Simulation summary

Formula & Space group & System & Method & Calculated smallest direct gap [eV] \\
\hline
Ga2Al2PAs3 & Fmm2 & +1.5% biaxial strain in the (001) plane, other dimensions held & B1WC & 1.907 \\
ordered Rb0.5K0.5ZnSb & P-3m1 & - & PBEsol & 0.543 \\